Task: estimate the PBEsol on HSE06 geometries result for a vacancy–H defect pair (V$_{\mathrm{Si}}$–H$_{\mathrm{i}}$) in 4H-SiC (4H, charge state 0, S = 3/2, hexagonal Si site, approximately C_3v symmetry) (remark: a state with opposed spins is lower; not HSE06's ground state).
Answer: total net spin on carbon atoms 2.69 electrons, total net spin on hydrogen atoms 0.09 electrons and total net spin on silicon atoms 0.22 electrons